Task: estimate the HSE06 result for GdMoN3 (C2/c).
Answer: calculated minimum direct energy gap 3.15 eV

Q: What does HSE06 give for CaMn2Bi2 (P-3m1)?
A: The calculated minimum direct energy gap is 1.22 eV.

Task: estimate the HSE06 result for Ba3CrTa2O9 (C2/m).
Answer: calculated minimum direct energy gap 2.42 eV and calculated band gap including spin-orbit coupling 2.26 eV

Task: estimate the HSE06 result for FrICl6 (R-3m).
Answer: calculated minimum direct energy gap 2.91 eV, calculated band gap including spin-orbit coupling 2.43 eV and calculated SOC-corrected minimum direct gap 2.43 eV

Q: What does HSE06 give for rutile HfO2 (P42/mnm)?
A: The calculated minimum direct energy gap is 5.63 eV, the calculated band gap including spin-orbit coupling is 5.63 eV and the calculated SOC-corrected minimum direct gap is 5.63 eV.
When HfO2 (monoclinic, P21/c) is measured, the band gap is 6.0 eV (approximate). When HfO2 (phase not stated) is measured, the smallest direct gap is 5.9 eV.

Q: What does HSE06 give for Na2LaReN4 (Pmn21)?
A: The calculated minimum direct energy gap is 3.58 eV, the calculated band gap including spin-orbit coupling is 3.54 eV and the calculated SOC-corrected minimum direct gap is 3.56 eV.

Q: What does HSE06 give for Ag4CuCl5 (R3m)?
A: The calculated minimum direct energy gap is 1.83 eV and the calculated band gap including spin-orbit coupling is 1.78 eV.

Q: What does HSE06 give for Ba2Ni3F10 (C2/m)?
A: The calculated minimum direct energy gap is 6.18 eV.